Computed values

* (101) RhCu4Zn5 surface (P4/mmm), 5.8 Å film: HSE06 D(E) averaged from about 0.2 eV below to about 0.2 eV above EF 0.247 states/eV per atom
* Sr3Au2Sn2 (C2/m), (001) surface, 15.1 Å film: optB88-vdW D(E) averaged from about 0.2 eV below to about 0.2 eV above EF 0.817 states/eV per atom